First-principles data

According to r²SCAN+rVV10//rev-vdW-DF2, Ru(cyclo[CCHCHCHCHCH])(tmm) adsorbed on Ru(0001) (tmm: trimethylenemethane) (remark: the same calculation in rev-vdW-DF2 missed its lab check) has an E_form (ref. Ru(s), CH4(g), H2(g)) of 8.70 eV.